We ran r²SCAN+U on CsNpBr6 (R-3m) and found that its mean Bader charge on cesium atoms is 0.89 e, its mean Bader charge on neptunium atoms is 2.17 e and its mean Bader charge on bromine atoms is -0.51 e.
When RbKTe₅ (Cm, monoclinic) is calculated with r²SCAN+rVV10, the mean Bader charge on rubidium atoms is 0.78 e, the mean Bader charge on potassium atoms is 0.82 e and the mean Bader charge on tellurium atoms is -0.32 e.